DFT results

We ran r2SCAN ΔSCF on r2SCAN+rVV10 geometries on a C atom (in C5H2F6O2; bonded to 2 C and O) of reacted hexafluoroacetylacetone (enol) (turned into C6H5F6O2 (with CH3 from the slab, on Si)) on CH$_3$-terminated amorphous SiO$_2$ (4.1 Si-CH$_3$ nm⁻²) (coverage 0.69 per nm²) (remark: not checked against measurements; one small patch, and a learned potential made the glass; other products may be lower) and found that its core-level C 1s binding-energy shift (relative to C bonded to O and 2 C in gaseous Hhfac, 1.31, 1.36 and 1.52 Å from its heavy neighbours) is -2.29 eV, its initial-state part of the C 1s shift (relative to C bonded to O and 2 C in gaseous Hhfac, 1.31, 1.36 and 1.52 Å from its heavy neighbours) is -1.54 eV and its final-state (screening) part of the C 1s shift (relative to C bonded to O and 2 C in gaseous Hhfac, 1.31, 1.36 and 1.52 Å from its heavy neighbours) is -0.75 eV.
When a C atom (bonded to 3 H and C) of intact adsorbed BuNH2 on (0001) face of ruthenium with 25% of its hcp hollows filled by oxygen in a 2×2 superstructure (coverage 0.99 per nm²) is calculated with RPBE ΔSCF on r2SCAN+rVV10 geometries (remark: not checked against measurements; the hole is probably overscreened in this small cell), the core-level C 1s binding-energy shift (relative to C bonded to 3 H and C in gaseous BuNH2, after adding the adsorbate-free surface's work function) is -0.74 eV.
We ran r2SCAN ΔSCF on r2SCAN+rVV10 geometries on a C atom (in C3H8AlO2; bonded to 3 H and C; one of 2 alike) of the adsorbed product of the step O-AlMe(OiPr)* + H2O → O-Al(OH)(OiPr)* + CH4 (earlier: AlMe2(OiPr) monomer binds at O-H and loses Me as CH4) on hydroxylated α-Al2O3(0001), with 15.3 bridging OH per nm² (coverage 0.73 per nm²) (remark: not checked against measurements; the product may have lower forms) and found that its core-level C 1s binding-energy shift (relative to C bonded to 3 H and C in gaseous AlMe2(OiPr)) is -1.27 eV, its initial-state part of the C 1s shift (relative to C bonded to 3 H and C in gaseous AlMe2(OiPr)) is -0.44 eV and its final-state (screening) part of the C 1s shift (relative to C bonded to 3 H and C in gaseous AlMe2(OiPr)) is -0.83 eV.
We ran HSE06 ΔSCF on r2SCAN+rVV10 geometries on a C atom (in C12H30HfN3; bonded to 2 H, N and C; one of 6 alike) of the adsorbed product of the step Si-H* + Hf(NEt2)4 → Si-Hf(NEt2)3* + HNEt2 on Si(100)-(2×1), with one H on each dimer atom (coverage 0.85 per nm²) (remark: not checked against measurements; the product may have lower forms) and found that its core-level C 1s binding-energy shift (relative to C bonded to 2 H, N and C in gaseous Hf(NEt2)4) is 0.13 eV.
We ran HSE06 ΔSCF on r2SCAN+rVV10 geometries on a C atom (in C5HF6O2; bonded to 3 F and C; C-F 1.32 to 1.38 Å, C-C 1.53 Å) of reacted hexafluoroacetylacetone (enol) (split into C5HF6O2 (on Hf) and H (on O)) on bare monoclinic HfO2(-111) (coverage 0.76 per nm²) (remark: not checked against measurements; other products may be lower; less sure, as electrons probably drifted into a level that the hole pulls down) and found that its core-level C 1s binding-energy shift (relative to C bonded to 3 F and C in gaseous Hhfac, 1.34, 1.34, 1.34 and 1.52 Å from its heavy neighbours) is -0.89 eV.